Simulation summary

We ran DD-PBE0 on HSE06 geometries on the point defect Ir_{Ga} in β-Ga₂O₃ (C2/m, No. 12) (charge +1, spin 1/2, on the Ga site with 6 O at a mean 2.00 Å, about Cs symmetry, nucleus: Ga with 6 O at 1.92 to 2.10 Å, 3.1 Å from the atom with the most spin, mean of 2 alike) and found that its ⁶⁹Ga quadrupolar coupling constant C_Q is 11.7 MHz and its local spin population from Voronoi analysis is -0.001 electrons.
When SiH₃SiH₂ coadsorbed with a pre-existing Cp adlayer (1.9 per nm²) on Co/Si-terminated CoSi(100) (periodic surface cell of 1.56 square nanometres) is calculated with optB88-vdW//rev-vdW-DF2 (remark: the same calculation in rev-vdW-DF2 missed its lab check on clean surfaces; the clean surface's cell may differ in width), the adsorption energy penalty vs. the clean surface (positive = weaker binding) is -0.03 eV.
When gaseous SbF4 (name: antimony tetrafluoride) is calculated with binary-encounter-Bethe (BEB) theory on Hartree-Fock orbitals with an ωB97M-V threshold (remark: this method missed its lab check), the maximum total ionisation cross section by electron impact is 6.65 Å².
When the Σ83 (735)[11-2] symmetric tilt grain boundary in rock-salt ZrN is calculated with r²SCAN (remark: not checked against measurements), the specific grain boundary energy is 2.324 J/m^2 and the ΔV/A is 0.58 Å.
We ran LAK on r²SCAN geometries on an In atom (bonded to 6 O; 2.95 Å from the defect) at an O vacancy holding one H (charge -1; as H on metal; the missing O was bonded to 4 In; nearest metals In at 1.6 Å, In at 2.0 Å, In at 2.3 Å, In at 2.7 Å and In at 3.8 Å) in amorphous In-Ga-Zn-O (In:Ga:Zn = 4:1:1) (remark: such values missed their lab check, which had only other elements; a learned potential made the glass; it may ionize in a larger cell; metals trap two of the electrons, and in HSE06 such forms are almost never as stable as charge +1) and found that its ¹¹⁵In NQCC (C_Q) is -152 MHz.
We ran r²SCAN on an In atom (bonded to 5 O; to 6 O without the defect; 2.64 Å from the defect) at an O vacancy holding one H (charge +1; as H on metal; the missing O was bonded to 3 In and 1 Ga; nearest metals Ga at 1.9 Å, In at 2.3 Å, In at 2.6 Å, In at 2.7 Å and Ga at 3.6 Å) in amorphous oxide of In and Ga in the atomic ratio 1:1 (remark: not checked against measurements; a learned potential made the glass; without the cell's charged background, about 0.2 eV higher per unit of positive charge; with the core hole its sign may differ) and found that its initial-state indium 1s core-electron binding energy minus its mean value in the film without defects is 0.49 eV and its In 1s BE shift (initial state only, same atom, defective minus pristine) is 0.26 eV.
We ran r²SCAN on Crᵢ diffusion in W (Pm3̄n, No. 223) (remark: this method missed its lab check) and found that its E_saddle,max − E_sub is 6.32 eV.
When the dissociation of adsorbed HCHO into adsorbed CH₂ and O on (CH₃)₃CN-precovered Mo(110) (2.9 (CH₃)₃CN per nm²) (periodic surface cell of 1.75 square nanometres) is calculated with r²SCAN+rVV10//rev-vdW-DF2 (remark: not checked against measurements), the Δ_rE for separately adsorbed species is -1.87 eV.
When an ordered monolayer of the sulfonic acid C12H26O3S (R-SO3H → RSO3* + ½ H2, R = dodecyl) on bare RuAl(110) surface is calculated with BEEF-vdW on rev-vdW-DF2 geometries (remark: this kind of calculation missed its lab check; r2SCAN+rVV10's magnetism here may be an artefact), the surface coverage giving the lowest energy per molecule, out of 3.19 and 3.99 is 3.19 molecules/nm².
We ran r²SCAN on an O atom (bonded to 3 In and 1 Zn at 1.95 to 2.25 Å) in amorphous oxide of In and Zn in the atomic ratio 2:1 (defect-free, melt-quenched sample 7) (remark: such values missed their lab check; a learned potential made the glass) and found that its electric quadrupole coupling constant C_Q of the O-17 nucleus is -1.93 MHz and its η_Q is 0.53.
When Mn substituting for Si at the coincidence interface of B20 CoSi(001) with O-terminated α-quartz SiO2(0001) (one solute atom per 1.54 nm², matched at 8:7 surface cells, rotated by 0°, SiO2 strained by 2.9% and 1.8%) is calculated with RPBE (remark: not checked against measurements; an idealized interface, with no sites tried inside the SiO2; the partner has distorted; the host has moments that may be an artifact; the interface was relaxed in a higher electronic state), the energy of the solute at its most stable segregation site minus that on a substitutional site in bulk CoSi is -0.70 eV.
When the transition state of the gas-phase abstraction Rh(MeCp)(chd) + CH3 → Rh(cyclo[C(CH2)CHCHCHCH])(chd) + CH4 (doublet path; chd: 1,3-cyclohexadiene) is calculated with ωB97X-D3(BJ), the imaginary-mode wavenumber (magnitude) is 1692 cm⁻¹, the Hirshfeld partial charge summed over the first reactant's atoms is 0.01 e and the total spin population on the atoms of the first reactant is 0.46.